DFT results

Within r2SCAN on r2SCAN+rVV10 geometries, a surface O atom (bonded to 2 Hf, and to B of the adsorbate; 0.2 Å below the adsorbate-free surface's top heavy atom) beside reacted B2H6 (rearranged) on hydroxylated monoclinic HfO2(001), with 7.6 bridging OH per nm² (coverage 0.95 per nm²) (remark: other products may be lower) is found to have a Bader charge of O (ground state) of -1.43 e and a Bader charge of O (with the core hole, counting its charge) of -0.86 e.
NaCl-type MgO supercell (16 f.u.) with 2 Sc and 2 Li substituting for Mg (most stable configuration found, fully relaxed, C2/m symmetry, pseudocubic a ≤ b ≤ c) was studied in DFT-PBEsol (remark: the same calculation in r2SCAN+rVV10 missed its lab check), where its soft-mode frequency along a equals 347 cm-1, its soft-mode frequency along b equals 364 cm-1, its soft-mode frequency along c equals 364 cm-1, its soft-mode share of the ionic permittivity along a equals 0.14, its soft-mode share of the ionic permittivity along b equals 0.22 and its soft-mode share of the ionic permittivity along c equals 0.22.
Within r2SCAN with semicore states, an O atom (bonded to 2 In and 2 Ga at 1.86 to 2.62 Å) in a-InGaZnO (In:Ga:Zn = 2:3:1) (undefected host, quenched structure no. 3) (remark: such values missed their lab check; a learned potential made the glass) is found to have a quadrupole coupling C_Q of ¹⁷O of -2.91 MHz.
Ag on Si's site in α-quartz SiO2 in P3221 (net spin 0 μB at charge -1 and 1 μB at charge -2) was studied in DFT-HSE06 (remark: a lower electronic state was found; such energies were too low in their lab check), where its vertical emission energy if radiative (electron capture at charge -1) equals 1.71 eV, its vertical photoionization energy (electron release from charge -2) equals 4.43 eV, its vertical emission energy if radiative (hole capture at charge -2) equals 3.39 eV and its vertical photoionization energy (hole release from charge -1) equals 6.11 eV.
Within DFT-r2SCAN, tetragonal diplatinum silicide in I4/mmm, no. 139 is found to have a Bader charge of Si (on the site beside 8 Pt) of 1.61 e.
Tungsten incorporated on the germanium sublattice in zinc-blende Ge₀.₅Si₀.₅ (ordered model, q = -2, n_def = 1×10²⁰ cm⁻³, without phonon-carrier scattering) was studied in r2SCAN + T-matrix and Boltzmann transport (remark: this method missed its lab check on dopants that give free carriers; the real, disordered material conducts heat much less well), where its lattice thermal conductivity at 300 K (with only the defect's mass change) equals 48.9 W/(m K) and its lattice thermal conductivity at 300 K (with only the defect's force-constant change) equals 69.5 W/(m K).
Within DFT-r2SCAN, Ru on Ba's site in rhombohedral BaTiO3 in R3m is found to have a distance from the Ru atom to its nearest neighbour, O (charge +4) of 1.61 Å, a displacement of the Ru atom from the lattice site (charge +4) of 1.07 Å, a distance from the Ru atom to its nearest neighbour, O (charge +2) of 1.91 Å, a displacement of the Ru atom from the lattice site (charge +2) of 1.01 Å, a distance from the Ru atom to its nearest neighbour, O (charge +1) of 1.90 Å and a displacement of the Ru atom from the lattice site (charge +1) of 1.01 Å.
Within DFT-r2SCAN, an extra Rh atom in borophosphosilicate glass at a 3:2:14 ratio of B to P to Si (charge q = 0, average of all cells) (remark: not checked against measurements; the glass is a bond-switching model) is found to have a barrier to migrate 10 Å from its lowest site of 1.47 eV.
Carbon incorporated on the zinc sublattice in cubic ordered ZnSe₀.₂₅S₀.₇₅ in P-43m, no. 215 (ordered alloy) was studied in DFT-HSE06 (remark: the host's gap may be too narrow), where its transition level above valence band (+2/+1) equals 0.98 eV, its transition level below conduction band (+2/+1) equals 2.06 eV, its transition level above valence band (+1/-1) equals 1.75 eV, its transition level below conduction band (+1/-1) equals 1.29 eV, its transition level above valence band (-1/-2) equals 2.56 eV and its transition level below conduction band (-1/-2) equals 0.47 eV.
An In atom (neighbours O at 2.02, 2.08, 2.20 and 2.24 Å; H at 2.28 Å; nearest metal In at 3.03 Å; 2.13 Å from the defect) at an O vacancy holding one H (charge 0; as H on metal; the missing O was bonded to 3 In and 1 Zn; nearest metals In at 2.0 Å, In at 2.1 Å, In at 2.4 Å, Zn at 2.5 Å and Zn at 3.5 Å) in a-InGaZnO (In:Ga:Zn = 2:1:1) was studied in DFT-r2SCAN (remark: a learned potential made the glass; it may ionize in a larger cell; this form is never the stable one in HSE06), where its net s spin on the atom (in its PAW sphere) equals 0.031 electrons, its net p spin on the atom (in its PAW sphere) equals 0.026 electrons and its net d spin on the atom (in its PAW sphere) equals 0.008 electrons.
Within PBEsol ΔSCF on r2SCAN+rVV10 geometries, a Co atom (in C6H5CoO; bonded to 6 C, and to Ti of the surface) of the adsorbed product of the step CoCp(CO)2 → Co(C5H5)(CO)* + CO* on clean TiN(100) (surface coverage 0.86 nm⁻²) (remark: not checked against measurements; the product may have lower forms; less sure for a transition metal in a compound) is found to have a core-level Co 2p3/2 binding-energy shift (relative to Co bonded to 7 C in gaseous CoCp(CO)2, after adding the adsorbate-free surface's work function) of -4.79 eV.
Au on Si's site next to Sb on Si's site in diamond cubic Si in Fd-3m (charge +1, spin 1/2, about Cs symmetry, nucleus: Si with 4 Si at 2.34 to 2.36 Å, 3.75 Å from the atom with the most spin) was studied in DFT-HSE06 (remark: the ground state is unsure; the isotropic part lacks core polarization), where its isotropic ²⁹Si hyperfine coupling a equals -14.4 MHz and its axial ²⁹Si hyperfine coupling b (A∥ = a + 2b) equals -4.03 MHz.
Within ωB97M-V//r2SCAN+rVV10, the ligand transfer F* + SiHCl(CH3)2 → H* + SiFCl(CH3)2, which hands H to a top Al atom (originally bonded to 5 F) on α-AlF₃(01-12) at the pentacoordinated surface site (simulation cell with a 1.92 nm² cross-section parallel to the surface) (remark: r2SCAN+rVV10 missed its lab check on barriers; a lower path may exist) is found to have an activation barrier (from the adsorbed state) of 1.97 eV, a transition-state energy (relative to the separated reactants) of 0.94 eV and a reverse barrier (from the adsorbed products) of 0.12 eV.
Within ωB97X-D3(BJ), the gas-phase ligand transfer V(N(CH₃)₂)4 + Si₂H₆ -> VH(N(CH₃)₂)3 + CH₃N(CH₃)SiH₂SiH₃ is found to have an activation entropy at 298 K and 1 bar (from separated reactants, doublet path) of -195.9 J/(mol K) and a zero-point contribution to the activation enthalpy (from separated reactants, doublet path) of 13.9 kJ/mol.
Within HSE06 ΔSCF on r2SCAN+rVV10 geometries, a C atom (in C2H7GaNO; bonded to 3 H and N; one of 2 alike) of the adsorbed product of the step O-Ga(NMe2)2* + H2O → O-Ga(NMe2)(OH)* + HNMe2 (earlier: Ga(NMe2)3 monomer binds at O-H and loses NMe2 as HNMe2) on amorphous InGaZnO4 with 6.9 OH per nm² (coverage 0.86 per nm²) (remark: not checked against measurements; one small patch, and a learned potential made the glass; the surface is metastable, as it has a lower form; the product may have lower forms) is found to have a core-level C 1s binding-energy shift (relative to C bonded to 3 H and N in gaseous Ga(NMe2)3) of -0.08 eV.
Within ωB97M-V/SMD//B3LYP-D4 with no outer waters, the aqueous equilibrium [Fe(H2O)6]³⁺ + C6H6NO6³⁻ ⇌ [Fe(C6H6NO6)(H2O)2] + 4 H2O (ligand, in any protonation state: nitrilotriacetate) (remark: this method missed its lab check; the method's mean absolute error on like measurements is 9.3 log units) is found to have a log10 of the binding constant at 25 °C of 50.3 and a standard Gibbs energy of reaction at 25 °C of -287.0 kJ/mol.